[HSE06] Bi2O2Te (I4/mmm), Pb substituting for Bi, 1 in 10 (remark: doubtful: it includes the strain energy of another functional's geometry): substitution energy = 0.01 eV
[PBEsol] CuInSiTe₄ (I-4, No. 82), substitutional Cd on the In site, substitution level 1/5: substitution energy = 0.31 eV
[MACE-MPA-0 (machine-learned potential)] SnGe3Si6 (R3m), As substituting for Si (site 6 of 6), 1 in 42 (remark: doubtful): substitution energy = 0.22 eV
[PET-OMAD-S (machine-learned potential)] Na₃Ca₃InP₄ (P6₃mc, No. 186), substitutional Sr on the Na site, substitution level 1/12: substitution energy = -0.87 eV
[GAM] SrAu₂Ga₂ (Cmme, No. 67), substitutional Hg on the Ga site (5-fold site), substitution level 1/12 (remark: doubtful: it includes the strain energy of another functional's geometry): substitution energy = 0.81 eV
[r²SCAN+D3(BJ)] NaCl-type cadmium monosulfide, substitutional Ge on the Cd site, substitution level 1/27 (remark: doubtful): substitution energy = 0.93 eV
[PET-MAD-S 1.6 (machine-learned potential)] In₂SbSe (P4/mmm, No. 123), substitutional Bi on the In site (next to 2 Sb and 4 Se), substitution level 1/16: substitution energy = 0.42 eV
[PET-OMat-S (machine-learned potential)] Pb₂AlNbO₆ (Fm-3m, No. 225), substitutional Sn on the Pb site, substitution level 1/8: substitution energy = 0.20 eV
[vdW-DF2] Y₂CuZnAs₂O₂ (P-4m2, No. 115), substitutional Al on the Zn site, substitution level 1/4 (remark: doubtful: it includes the strain energy of another functional's geometry): substitution energy = -0.92 eV
[mBEEF] Y2NCl3 (Pbcn), O substituting for Cl (3-fold site), 1 in 12 (remark: doubtful: it includes the strain energy of another functional's geometry): substitution energy = 0.67 eV
[r²SCAN+rVV10+SOC] La₆RhCo₂ (P-31m, No. 162), substitutional Y on the La site, substitution level 1/18 (remark: doubtful: it includes the strain energy of another functional's geometry): substitution energy = 0.05 eV
[r²SCAN+D3(BJ)] barium metatitanate (BaTiO₃) (C222₁, No. 20), substitutional Sb on the Ti site (site 2 of 2), substitution level 1/6: substitution energy = 6.27 eV
[r²SCAN+D3(BJ)] AgBiSBr2 (Cmcm), Cl substituting for S, 1 in 6: substitution energy = 0.27 eV
[HSE06] chalcopyrite copper thiogallate, substitutional Be on the Cu site, substitution level 1/8 (remark: doubtful: it includes the strain energy of another functional's geometry): substitution energy = 1.01 eV
[r2SCAN] Mg₂Ir₅CuB₂ (P4/mbm, No. 127), substitutional Pt on the Ir site (4-fold site), substitution level 1/20: substitution energy = -0.13 eV
[HSE06] Zr₅Si₄ (P6₃/mcm, No. 193), substitutional In on the Si site (13-fold site), substitution level 1/16: substitution energy = 1.38 eV
[PET-OMat-S (machine-learned potential)] 1T'-TaTe2 (C2/m), Sb substituting for Te (site 3 of 3), 1 in 18 (remark: doubtful: it includes the strain energy of another functional's geometry): substitution energy = 0.96 eV
[PBEsol] RhCo₇ (P-6m2, No. 187), substitutional Ir on the Co site (site 1 of 3), substitution level 1/21: substitution energy = 0.07 eV
[rMS-RPBEl] ordered W₀.₇₅Mo₀.₂₅Se₂ (P-6m2, No. 187), substitutional Sb on the Se site (site 4 of 4), substitution level 1/24 (remark: doubtful: it includes the strain energy of another functional's geometry): substitution energy = 2.13 eV
[MACE-MPA-0 (machine-learned potential)] ordered PbSe₀.₇₅Te₀.₂₅ (P4/mmm, No. 123), substitutional P on the Te site, substitution level 1/4: substitution energy = 1.35 eV
[SevenNet-0 (machine-learned potential)] Zr₅CuSb₃ (P6₃/mcm, No. 193), substitutional Fe on the Cu site, substitution level 1/4: substitution energy = 0.31 eV
[HSE06] Zr₆N₅ (C2/m, No. 12), substitutional F on the N site (site 1 of 3), substitution level 1/15: substitution energy = 0.83 eV
[AM05] AlB₄P₃As₂ (R3m, No. 160), substitutional Sb on the P site (site 1 of 3), substitution level 1/12 (remark: doubtful: it includes the strain energy of another functional's geometry): substitution energy = 1.62 eV
[HSE06] Ti₂Ni (Fd-3m, No. 227), substitutional La on the Ti site (14-fold site), substitution level 1/16 (remark: doubtful: it includes the strain energy of another functional's geometry): substitution energy = 2.89 eV